Calculated properties

crystal; symmetry; functional; remark; ΔH_mix relative to NbHf3O8 (C222) and NbV3O8 (C222) [meV/atom]
orthorhombic VHf2NbO8; C222, No. 21; MACE-MPA-0 (machine-learned potential); doubtful: the cell and its end members may not have kept one structure; -49.31